Computed values

r²SCAN gives Mo5Ta2Ti (I4/mmm, #139) (+1.6% uniaxial deformation along [110], cell otherwise fixed) an average nearest-neighbor distance of 2.760 Å, a minimum first-shell coordination distance d_min of Mo of 2.760 Å and a d_max from Mo to its first coordination shell of 2.790 Å. r²SCAN predicts that Ga2Ir4Ba4SiGe (I4mm, #107) (lattice fixed to that of Ca4Ir4Ga2SiGe) has an average nearest-neighbor distance of 2.663 Å and an average Ba-site bond length (first coordination sphere) of 3.227 Å. r²SCAN predicts that Zn2SbTi3O8 (R-3m) (+2% biaxial strain in the (10-10) plane, other dimensions held) has an average nearest-neighbor distance of 2.060 Å, a minimum first-shell coordination distance d_min of Sb of 2.274 Å and a d_max from Sb to its first coordination shell of 2.279 Å. r²SCAN predicts that HgCdSeTe (P3m1) (+2.4% uniaxial strain along [1-100], other dimensions held) has an average nearest-neighbor distance of 2.754 Å, a minimum first-shell coordination distance d_min of Cd of 2.730 Å and a d_max from Cd to its first coordination shell of 2.876 Å. GGA-PBEsol predicts that SrN6 (P2_1/m, #11) (lattice fixed to that of BaN6) has an average nearest-neighbor distance of 1.415 Å and an average distance from the Sr site to its 9 nearest neighbors of 2.870 Å. HSE06 predicts that Co4P4Se3S (R3, #146) (lattice fixed to that of Rh4P4Se3S) has an average nearest-neighbor distance of 2.298 Å and an average distance from the Co site to its 6 nearest neighbors of 2.404 Å. r²SCAN predicts that a sheet of TiOCl has an average nearest-neighbor distance of 2.146 Å, a thickness t measured between outermost atomic centres of 4.941 Å, a lattice parameter a of 3.259 Å, a length of lattice vector b of 4.013 Å and an average distance from the Ti site to its 6 nearest neighbors of 2.162 Å. r²SCAN gives TaNb4C5 (I4/m, #87) (lattice fixed to that of Hf4TaC5) an average nearest-neighbor distance of 2.286 Å and an average distance from the Nb site to its 6 nearest neighbors of 2.303 Å. GGA-PBEsol gives Cu5PtCo (Cm, #8) ((001) biaxial strain, ε_∥ = +2%, ε_⊥ = 0) an average nearest-neighbor distance of 2.511 Å, a minimum first-shell coordination distance d_min of Pt of 2.551 Å and a d_max from Pt to its first coordination shell of 2.663 Å. HSE06 predicts that anatase TiO2 (I4_1/amd, #141) (+1.5% shear deformation between [001] and [110]) has an average nearest-neighbor distance of 1.928 Å, a minimum first-shell coordination distance d_min of Ti of 1.928 Å and a d_max from Ti to its first coordination shell of 1.980 Å. r²SCAN gives Mg4Au3 (I4/mmm, #139) ((110) biaxial strain, ε_∥ = +3.6%, ε_⊥ = 0) an average nearest-neighbor distance of 2.787 Å, a minimum first-shell coordination distance d_min of Au of 2.703 Å and a d_max from Au to its first coordination shell of 3.599 Å. r²SCAN+D3(BJ) gives NbSn2TiSe8 (P3m1, #156) ((0001) biaxial strain, ε_∥ = -3%, ε_⊥ = 0) an average nearest-neighbor distance of 2.612 Å, a minimum first-shell coordination distance d_min of Se of 2.551 Å and a d_max from Se to its first coordination shell of 2.644 Å. r²SCAN predicts that Al2Ga5P5Sb2 (R3m, #160) (lattice fixed to that of Ga5Al2As5Sb2) has an average nearest-neighbor distance of 2.455 Å and an average distance from the P site to its 4 nearest neighbors of 2.474 Å. r²SCAN gives W12AlNb2 (I4/m, #87) (+1.5% shear deformation between [110] and [001]) an average nearest-neighbor distance of 2.719 Å, a minimum first-shell coordination distance d_min of Nb of 2.744 Å and a d_max from Nb to its first coordination shell of 3.235 Å. r²SCAN gives Co2Ru3Re (Amm2, #38) (lattice fixed to that of MnRu3Co2) an average nearest-neighbor distance of 2.530 Å and an average distance from the Re site to its 12 nearest neighbors of 2.565 Å. r²SCAN predicts that NiTa2 (I4/mmm, #139) (lattice fixed to that of Ta2Pt) has an average nearest-neighbor distance of 2.803 Å and an average distance from the Ni site to its 12 nearest neighbors of 2.810 Å. r²SCAN predicts that Sn3Si2 (R-3m) (+2% biaxial strain in the (0001) plane, other dimensions held) has an average nearest-neighbor distance of 2.587 Å, a minimum first-shell coordination distance d_min of Si of 2.361 Å and a d_max from Si to its first coordination shell of 2.679 Å. GGA-PBEsol gives FeMnRb2C6N6 (Fm-3m, #225) (+1% uniaxial deformation along [111], cell otherwise fixed) an average nearest-neighbor distance of 1.564 Å, a minimum first-shell coordination distance d_min of Mn of 1.915 Å and a d_max from Mn to its first coordination shell of 1.915 Å. r²SCAN gives Ca3Zn2Ga (P-3m1) (+1% biaxial strain in the (10-10) plane, other dimensions held) an average nearest-neighbor distance of 3.159 Å, a minimum first-shell coordination distance d_min of Ca of 3.151 Å and a d_max from Ca to its first coordination shell of 3.248 Å. r²SCAN predicts that hematite (Fe2O3) (+1.12% shear deformation between [11-20] and [0001]) has an average nearest-neighbor distance of 1.964 Å, a minimum first-shell coordination distance d_min of Fe of 1.962 Å and a d_max from Fe to its first coordination shell of 2.138 Å. r²SCAN predicts that Ga3B3As4Sb2 (P3m1, #156) (lattice fixed to that of Al3B3As4Sb2) has an average nearest-neighbor distance of 2.294 Å and an average distance from the Ga site to its 4 nearest neighbors of 2.433 Å. HSE06 predicts that GaInSc3N5 (Imm2, #44) ((001) biaxial strain, ε_∥ = -4.5%, ε_⊥ = 0) has an average nearest-neighbor distance of 2.136 Å, a minimum first-shell coordination distance d_min of Ga of 2.087 Å and a d_max from Ga to its first coordination shell of 2.158 Å. r²SCAN gives ZnSr3 (P4/mmm, #123) ((001) biaxial strain, ε_∥ = +3%, ε_⊥ = 0) an average nearest-neighbor distance of 3.621 Å, a minimum first-shell coordination distance d_min of Zn of 3.454 Å and a d_max from Zn to its first coordination shell of 3.454 Å. GGA-PBEsol predicts that L12 TiCo3 (Pm-3m) (-1.5% uniaxial strain along [111]) has an average nearest-neighbor distance of 2.480 Å and a minimum first-shell coordination distance d_min of Ti of 2.480 Å.